crystal	symmetry	theory	remark	enthalpy of mixing ΔH_mix from the Pna21 end members ZnSb2 and CdSb2 [meV/atom]
ZnCdSb4	Pc	r2SCAN+rVV10	doubtful: it includes the strain energy of another functional's geometry	6.664